Computed values

Formula & Case & Theory & Remark & Isotropic ¹¹⁵In hyperfine coupling [MHz] & Principal ¹¹⁵In hyperfine value (smallest in size) [MHz] & Principal ¹¹⁵In hyperfine value (middle in size) [MHz] & Principal ¹¹⁵In hyperfine value (largest in size) [MHz] \\
\hline
InGaZnO$_4$ in the amorphous phase & In atom (neighbours O at 2.00, 2.06, 2.17, 2.18 and 2.24 Å; nearest metal Zn at 3.09 Å; 4.73 Å from the defect) at an O vacancy holding two H (charge +1; as H2; the missing O was bonded to 2 In and 1 Ga; nearest metals In at 2.1 Å, Ga at 2.3 Å, In at 3.0 Å, Ga at 3.7 Å and Ga at 3.8 Å) & r2SCAN meta-GGA & not checked against measurements; a learned potential made the glass; it may ionize in a larger cell; this method's Ga and In couplings were 30 to 70% too small in two measured radicals; the isotropic part lacks core polarization; this form is never the stable one in HSE06 & 174 & 173 & 174 & 176 \\